First-principles data

With r2SCAN and PBEsol+U, we obtain for Bi₂RuO₆ (bismuth ruthenium oxide) (#12) a ν of the strongest IR band of 587 cm-1, an infrared intensity IIR of the strongest IR-active phonon of 4464 km/mol, a total IR intensity of 17614 km/mol and a highest infrared-active longitudinal optical mode frequency of 823 cm-1.

With r2SCAN meta-GGA, we obtain for Zn4P6N12Te (I-43m) a max. longitudinal piezo coefficient e of 0.15 C m⁻², a maximum longitudinal piezoelectric strain coefficient of 0.7 pC/N, a highest piezoelectric d constant for shear deformation of 1.3 pC/N, an absolute value of the hydrostatic piezoelectric modulus dh of 0.0 pC/N, a maximum longitudinal piezoelectric voltage coefficient g33* of 9.9 mV m/N and a maximum thickness-mode electromechanical coupling coefficient k_t² of 0.1 %.

Calculations on Ba3VS5 (Pnma) with r2SCAN+rVV10 and HSE06 yield an optical permittivity ε_opt of 5.45, an ionic dielectric constant of 8.16, an optical refractive index of 2.33, a double refraction of 0.045, a sub-bandgap reflectance of 0.160 and a high-frequency polarizability α∞ of 35.2 Å³ per formula unit.

With HSE06 + SOC, we obtain for electrons in ZnS2O7 (P-1) a maximum S²σ/τ at 300 K of 3.1 ×10¹⁰ W/(m K² s), a maximum S²σ/τ at 600 K of 8.5 ×10¹⁰ W/(m K² s) and a maximum S²σ/τ at 900 K of 15 ×10¹⁰ W/(m K² s).

Calculations on CrPtSbO₆ (#102) with r2SCAN+U yield an E_hull of 0.0 meV per atom, a mass per unit volume of 7.91 g/cm^3 and a formation energy with SOC of -1.580 eV atom⁻¹.

Calculations on Ba₃CaIr₂O₉ (barium calcium iridium oxide) (#164) with r2SCAN meta-GGA yield a Δa/a (%) per 1% ΔV/V of 0.32 and a Δc/c (%) per 1% ΔV/V of 0.36.

Calculations on iron orthotantalate (#60) with r2SCAN+U yield an O rms displacement from equilibrium along a, ⟨u_a²⟩^(1/2), at 298 K of 0.074 Å, an O rms displacement from equilibrium along b, ⟨u_b²⟩^(1/2), at 298 K of 0.073 Å and an O c-axis RMS displacement at 298 K of 0.070 Å.

With HSE06 + SOC, we obtain for Sc2Ir5SiB2 (P4/mbm) an intrinsic electrical conductivity divided by the relaxation time at 300 K of 220 ×10¹⁸ per Ω m s, an intrinsic electrical conductivity divided by the relaxation time at 600 K of 220 ×10¹⁸ per Ω m s and an intrinsic electrical conductivity divided by the relaxation time at 900 K of 210 ×10¹⁸ per Ω m s.

Measurements on MoO2 (P21/c) find a resistivity of 298.1 μΩ cm. With r2SCAN meta-GGA, we obtain for monoclinic molybdenum(IV) oxide a ρ(300 K) of 37.0 μΩ·cm.

Calculations on platinum diphosphide (#58) (at 300 kelvin) with r2SCAN meta-GGA yield a phonon frequency at which cumulative κ_lat reaches 50% of the total of 87 cm-1 and a phonon frequency at which cumulative κ_lat reaches 90% of the total of 145 cm-1.

With r2SCAN meta-GGA, we obtain for LaCu₃O₄ (lanthanum copper oxide) (#223) an averaged La self-IFC of 193 N/m, an averaged Cu self-IFC of 139 N/m and an averaged O self-IFC of 125 N/m.

Calculations on hole transport in ZnCu₂GeSe₂S₂ (#42) with r2SCAN + SOC (remark: The undoped crystal's own electrons and holes change the coefficient by 10 μV/K or more up to 10¹⁸ per cm³ at 600 K and up to 10¹⁹ at 900 K, and the second set's often at heavier doping and lower temperature too. Those values, of which some even have their sign reversed, hang on the gap, and on giving electrons and holes the same relaxation time. r2SCAN usually makes a gap too narrow. HSE06 gives these bands a gap of 1.13 eV) yield a Seebeck coefficient α for a doping density of 1e+18/cm³ at 300 K of 474 μV/K, a Seebeck coefficient α for a doping density of 1e+19/cm³ at 300 K of 283 μV/K, a Seebeck coefficient α for a doping density of 1e+20/cm³ at 300 K of 133 μV/K and a Seebeck coefficient α for a doping density of 1e+21/cm³ at 300 K of 70 μV/K.

Calculations on hole transport in ZrSrGe₂O₇ (#5) with r2SCAN + SOC yield a Seebeck coefficient α for a doping density of 1e+18/cm³ at 600 K of 782 μV/K, a Seebeck coefficient α for a doping density of 1e+19/cm³ at 600 K of 583 μV/K, a Seebeck coefficient α for a doping density of 1e+20/cm³ at 600 K of 386 μV/K and a Seebeck coefficient α for a doping density of 1e+21/cm³ at 600 K of 196 μV/K.

With r2SCAN meta-GGA, we obtain for GaVO4 (Cmcm) (at 300 K) a lattice thermal conductivity along the a axis within a single 100 nm grain of 8.7 W/m-K, a lattice contribution to the thermal conductivity along b within one grain of size 100 nm of 6.7 W/m-K and a lattice thermal conductivity κL of an individual 100 nm crystallite along the c axis of 7.2 W/m-K.

Calculations on electrons in the conduction band of MgAu₂F₈ (magnesium gold fluoride) (#14) with r2SCAN + SOC yield a Seebeck coefficient α for a doping density of 1e+18/cm³ at 300 K of -718 μV/K, a Seebeck coefficient α for a doping density of 1e+19/cm³ at 300 K of -519 μV/K, a Seebeck coefficient α for a doping density of 1e+20/cm³ at 300 K of -321 μV/K and a Seebeck coefficient α for a doping density of 1e+21/cm³ at 300 K of -128 μV/K.

With r2SCAN+rVV10, we obtain for K₆Si₂OS₆ (#14) (remark: has imaginary modes; without LO-TO splitting) a maximum zone-center phonon frequency (no LO-TO splitting) of 1061 cm-1.